Computed values

Calculations on an F atom (bonded to Mo; F-Mo 1.84 Å; one of 2 alike) of intact adsorbed MoF6 on bare anatase TiO2(101) (coverage 0.86 per nm²) with r2SCAN on r2SCAN+rVV10 geometries (remark: at best metastable, as a reacted form is lower) yield a F Bader charge (ground state) of -0.51 e, a final-state Bader charge of F, including the core-hole charge of 0.07 e and an adsorbate Bader electron gain in the core-hole state (overstates charge transfer) of 0.34.
Calculations on a surface F atom (bonded to Hf; 0.5 Å below the adsorbate-free surface's top heavy atom) beside intact adsorbed HF on fluorinated monoclinic HfO2(-111), with 18.3 F per nm² (coverage 0.76 per nm²) with r2SCAN on r2SCAN+rVV10 geometries (remark: the surface is metastable, as it has a lower form; a bond of the surface opens) yield a F Bader charge (ground state) of -0.68 e and a final-state Bader charge of F, including the core-hole charge of 0.04 e.
With r2SCAN on r2SCAN+rVV10 geometries, we obtain for an F atom (bonded to W; one of 5 alike) of intact adsorbed WF6 on clean Ge(100)-p(2×2) with buckled dimers (coverage = 0.78/nm2) (remark: partly dissociated, with a bond stretched by over 18%) a F Bader charge (ground state) of -0.62 e and a highest minus lowest initial-state F 1s core-level shift (CLS) among like atoms of 0.45 eV.
With r2SCAN on r2SCAN+rVV10 geometries, we obtain for an F atom (in F3Si; bonded to Si, and to Ga of the surface) of reacted SiF4 (split into F3Si (on Ga and O) and F (on Ga)) on pristine β-Ga2O3(010) (coverage = 0.73/nm2) (remark: the surface is metastable, as it has a lower form; other products may be lower) a F Bader charge (ground state) of -0.84 e, a final-state Bader charge of F, including the core-hole charge of -0.05 e and an adsorbate Bader electron gain in the core-hole state (overstates charge transfer) of 0.16.